First-principles data

[r²SCAN] Tl4GeSb2Te (I-42m) (remark: metallic, and in good metals electrons carry most of the heat; the lattice part leaves out scattering by electrons, so may be too high): frequency of the lowest Γ-point optical mode (negative values denote imaginary frequencies) = 20.12 1/cm, direction-averaged lattice contribution to the thermal conductivity at 300 K = 1.917 W/mK, κ_L perpendicular to c at 300 K = 2.013 W/mK, lattice thermal conductivity parallel to c (300 K) = 1.725 W/mK, Tr(κ_L)/3 at 300 K with zero isotopic mass variance = 1.920 W/mK
[SevenNet-0 (machine-learned potential)] BaTiAs2 (P6_3/mmc), (0001) plane strained biaxially by +3.6%, remaining dimensions unchanged: frequency of the lowest Γ-point optical mode (negative values denote imaginary frequencies) = 44.37 1/cm